Computed values

DFT (PBEsol) predicts that cubic perovskite RbMgF3 (space group Pm-3m, no. 221) has a static dielectric constant ε0 of 6.4.
DFT (PBE) predicts that 2H-AlP (fixed GaP cell) has a static dielectric constant ε0 of 10.5. Measurements on unstrained AlP (zincblende, F-43m) find a static permittivity of 9.8.
r2SCAN meta-GGA predicts that Ga5AlP6 (gallium aluminum phosphide) (space group C222, no. 21) has a static dielectric constant ε0 of 11.1.
DFT (PBE) gives Ba2YNbO6 (barium yttrium niobium oxide) (space group Fm-3m, no. 225) (remark: doubtful) a static dielectric constant ε0 of 80.0. As measured, Ba2YNbO6 (Fm-3m) has a static permittivity of 29 (ceramic, 300 K, at 4.9 GHz).
DFT (PBEsol) predicts that Cu2ZnTiS4 (copper zinc titanium sulfide) (space group I-42m, no. 121) (remark: doubtful) has a static dielectric constant ε0 of 14.7.
r2SCAN meta-GGA predicts that alpha-quartz SiO2 (space group P3221, no. 154) (at a pressure of 1.5 GPa) has a static dielectric constant ε0 of 4.5. Experiment gives SiO2 (α-quartz, P3121) at ambient pressure a static permittivity of 4.6 (single crystal).
DFT (PBE) predicts that InGa5P5As (space group P3m1, no. 156) (remark: doubtful) has a static dielectric constant ε0 of 13.9.
DFT (PBE) gives wurtzite CuI (under uniaxial strain of -0.8% in the [0001] direction) (remark: doubtful) a static dielectric constant ε0 of 7.6. As measured, unstrained CuI (phase not stated) has a static permittivity of 6.5 (4 K).